Simulation summary

Compound  Space group  System  experiment  Method  Remark  Enthalpy of formation [eV/atom]
Cs2Ba2PAs  P4mm  -  -  AM05  -  -0.7
Ca5Au4In intermetallic  P4/mmm, tetragonal  -  -  r²SCAN  -  -0.8
Sn4GeS4Se  R3m, rhombohedral  -  -  r²SCAN  -  -0.4
magnesium cadmium zinc sulfide Mg2CdZnS4  P3m1, trigonal  ordered, space group P3m1, 10% unlike pairs  -  HSE  -  -1.2
yttrium vanadium sulfide YVS4  I41/a, tetragonal  -  -  revTPSS  doubtful: it includes the strain energy of another functional's geometry  -1.1
Ga3Al3As2Sb4  P3m1, trigonal  -  -  PBEsol+D3  doubtful: it includes the strain energy of another functional's geometry  -0.1
Sn3Si4C3  R3m  -  -  GGA-PBEsol  -  0.6
lithium barium chromium oxide Li2BaCrO4  I-42m, tetragonal  -  -  OFR2  -  -2.3
silver gallium telluride  Amm2, orthorhombic  -  AgGaTe2 (I-42d): formation enthalpy = -140.2 kJ/mol  SevenNet-l3i5 (machine-learned potential)  -  -0.2
La2Al  Pnma  -  -  mBEEF  -  -0.3
scandium gallium yttrium nitride ScGa2YN4  Pmm2, orthorhombic  -  -  WC  -  -0.9
KInTe  Cmcm  -  -  PET-OMat-S (machine-learned potential)  -  -0.7
lead mercury tin sulfide PbHgSnS3  P3m1, trigonal  -  -  HSE  doubtful: it includes the strain energy of another functional's geometry  -0.3
strontium vanadium oxide Sr2VO3  C2/m, monoclinic  -  -  AM05  doubtful: it includes the strain energy of another functional's geometry  -2.5
indium bismuth sulfide In2BiS  P4/mmm, tetragonal  -  -  r²SCAN  -  -0.2
CoGa2  P4/mmm  -  -  LDA  -  -0.4